- OV⁰ in 3C-SiC at (0, 0, −1)% strain: ΔSCF r2SCAN ZPL position 1.153 eV
- NV⁻ in 3C-SiC (cap: Ge+Ge, back: C) at strain ε = (−2, −2, +0.5)%: ΔSCF r2SCAN ZPL position 1.077 eV